Calculated properties

Formula, Symmetry, Case, Functional, Remark, Result
orthorhombic ZnSiN2, Pna21, "+1.5% uniaxial strain along [100], other dimensions held", r2SCAN, -, mh* (harmonic average over directions) 1.139 m_e; strain energy 2.657 meV/atom; uniaxial stress (tension positive) 5.765 GPa
IrMnCoSi, F-43m, -, PBEsol, -, atomic volume 12 Å^3/atom
Na3AgO, Pm-3m, -, LDA, doubtful: the gap is so narrow that the bands may be inverted, mh* (harmonic average over directions) 0.285 m_e
Ti2Nb3VN6, P3m1, +3% biaxial strain in the (0001) plane, PBEsol, -, calculated band gap 0.0 eV
Ga2AlP2As, P3m1, -, PBEsol, -, lattice parameter along the a axis 3.903 angstrom; c-axis lattice parameter 9.569 angstrom; density 3.989 g/cm^3; ⟨dNN⟩ 2.373 angstrom
SrHg, Pm-3m, -, PBE+SOC, -, N(E) within ~0.2 eV of EF 0.658 states/eV per atom; average electron speed at the Fermi level 5.311 10⁵ m/s
B11 TiCu, -, +1.5% biaxial strain in the (001) plane, PBEsol, -, calculated band gap 0.0 eV
cubic rubidium cadmium trichloride, Pm-3m, -, PBE, -, frequency of the lowest Γ-point optical mode (negative values denote imaginary frequencies) 37.10 1/cm
ordered W0.5Mo0.5O3, P21/c, -, PBEsol, -, minimum pair distance r_min around W sites 1.905 angstrom
AgCu2Al, R3m, -, PBEsol, -, N(E) within ~0.2 eV of EF 0.271 states/eV per atom
C2Si3, Cm, -3.6% uniaxial strain along [100], revPBE, -, N(E) within ~0.2 eV of EF 0.112 states/eV per atom
In2Ga, P-62m, -, LDA, -, calculated band gap 0.0 eV